Simulation summary

With LAK with a full core hole on r2SCAN geometries, we obtain for an O atom (neighbours Zn at 1.90 Å (which has 4 O), Zn at 1.93 Å (5 O), In at 2.05 Å (5 O)) in amorphous InGaZnO4 (defect-free, quenched sample 3, 1 eV broadening, energy scale calibrated to ZnO's measured peak) (remark: such values missed their lab check; a learned potential made the glass) an O K-edge absorption onset at a cross section of 0.25 Mb of 531.57 eV, an absorption-weighted mean photon energy ⟨E⟩ at the O K edge from 528 to 548 eV of 538.68 eV, an O K-edge NEXAFS peak position (1st of 4) of 534.6 eV, an absorption peak position E_peak at the O K edge (peak 2 of 4) of 536.6 eV, a hν at O K-edge XAS peak 3 of 4 of 542.4 eV and an O K-edge NEXAFS peak position (4th of 4) of 546.5 eV.

With r2SCAN with a full core hole, we obtain for an O atom (neighbours Ga at 1.95 Å (which has 5 O), In at 2.06 Å (5 O), In at 2.10 Å (6 O)) in amorphous In-Ga-Zn oxide (In:Ga:Zn = 3:1:2) (defect-free, quenched sample 1, 1 eV broadening, energy scale calibrated to ZnO's measured peak) (remark: such values missed their lab check; a learned potential made the glass) an O K-edge absorption onset at a cross section of 0.25 Mb of 531.58 eV, an absorption-weighted mean photon energy ⟨E⟩ at the O K edge from 528 to 548 eV of 538.31 eV, an O K-edge NEXAFS peak position (1st of 2) of 534.7 eV and an absorption peak position E_peak at the O K edge (peak 2 of 2) of 540.0 eV.

Calculations on an O atom (neighbours Zn at 1.98 Å (which has 4 O), Zn at 2.00 Å (4 O), Zn at 2.06 Å (4 O), Zn at 2.09 Å (4 O)) in amorphous In-Zn oxide (In:Zn = 1:3) (defect-free, quenched sample 1, 1 eV broadening, energy scale calibrated to ZnO's measured peak) with LAK with a full core hole on r2SCAN geometries (remark: such values missed their lab check; a learned potential made the glass) yield an O K-edge absorption onset at a cross section of 0.25 Mb of 531.94 eV, an absorption-weighted mean photon energy ⟨E⟩ at the O K edge from 528 to 548 eV of 538.29 eV, an O K-edge NEXAFS peak position (1st of 3) of 534.1 eV, an absorption peak position E_peak at the O K edge (peak 2 of 3) of 539.0 eV and a hν at O K-edge XAS peak 3 of 3 of 543.7 eV.

With LAK with a full core hole on r2SCAN geometries, we obtain for the O atom (of those within 4 Å) whose 1s level changes most at an O vacancy (charge +2) in amorphous In-Zn mixed oxide with a molar In-to-Zn ratio of 1:1 (remark: such values missed their lab check; a learned potential made the glass; some sites aren't minima in HSE06; some sites include a lasting rearrangement of the glass) an O K-edge XAS onset energy averaged over 16 sites (at a cross section of 0.25 Mb, broadened by 1 eV, aligned to the experimental ZnO peak) of 531.32 eV, a photon energy at which the O K-edge absorption cross-section rises to 0.25 Mb (lowest of 16 sites, 1 eV broadening, calibrated on the experimental ZnO peak) of 530.72 eV, a highest O K-edge XAS onset energy among 16 sites (at a cross section of 0.25 Mb, broadened by 1 eV, aligned to the experimental ZnO peak) of 531.91 eV, a 1σ spread in the O K-edge onset energy across 16 sites of 0.33 eV, a mean O K-edge onset energy of the 6 sites coordinated by 2 In and 2 Zn (at a cross section of 0.25 Mb, 1 eV broadening, aligned to the experimental ZnO peak) of 531.43 eV and a mean O K-edge onset energy of the 4 sites coordinated by 3 In and 1 Zn (at a cross section of 0.25 Mb, 1 eV broadening, aligned to the experimental ZnO peak) of 531.42 eV.